First-principles data

Within r2SCAN, AlF4 (space group I4_1/amd) is found to have an E_ST(h⁺) of 0.88 eV and an energy of the self-trapped hole level above the valence band maximum of 1.87 eV.
Ca7SnGe8F48 (space group R3) was studied in r2SCAN, where its E_ST(h⁺) equals 1.87 eV and its energy of the self-trapped hole level above the valence band maximum equals 3.71 eV.
Within r2SCAN+rVV10, Rb2WO(O2)F4 (space group Cmc2_1) is found to have an E_ST(h⁺) of 1.47 eV and an energy of the self-trapped hole level above the valence band maximum of 3.04 eV.
Within r2SCAN+rVV10, Li3ScCl6 (space group P6_3/mcm) is found to have an E_ST(h⁺) of 0.91 eV and an energy of the self-trapped hole level above the valence band maximum of 2.53 eV.
BaPbMgTeO6 (space group F-43m) was studied in r2SCAN, where its E_ST(h⁺) equals 0.57 eV and its energy of the self-trapped hole level above the valence band maximum equals 1.75 eV.
K3SiH3S2 (space group I4cm) was studied in r2SCAN, where its E_ST(h⁺) equals 0.93 eV and its energy of the self-trapped hole level above the valence band maximum equals 2.01 eV.
Cs2TcO3F3 (space group R3m) was studied in r2SCAN, where its E_ST(h⁺) equals 1.34 eV and its energy of the self-trapped hole level above the valence band maximum equals 3.54 eV.
YF3 (space group P-3c1) was studied in r2SCAN, where its E_ST(h⁺) equals 1.52 eV and its energy of the self-trapped hole level above the valence band maximum equals 4.42 eV.